Within DFT-LDA, a neutral Ga-on-Al antisite (site 2 of 3) in Ga3Al4BN8 (Cm) (32-atom cell, from the pure elements) (remark: doubtful: it includes the strain energy of another functional's geometry) is found to have an energy of formation of 1.90 eV.
A neutral vacant Se site (Va(Se)) (3-fold site) in a sheet of YHSe₂ (vs. pure elements, 32 atoms/cell) was studied in HSE06 hybrid DFT, where its energy of formation equals 1.48 eV.